## O6 Pb2 Ti1 Zr1 (space group P4mm)
rev-vdW-DF2 results
remark: doubtful
electron band mass: 1.07 m_0

## GeSi2O6 (space group C2), +1.5% biaxial strain in the (100) plane, other dimensions held
PBE results
electron band mass: 0.55 m_0

## Ba3 Hf2 O9 Ti1 (space group P4/mmm)
r2SCAN results
electron band mass: 0.76 m_0

## β-Sn3N4 (space group P63/m)
r2SCAN results
electron band mass: 0.11 m_0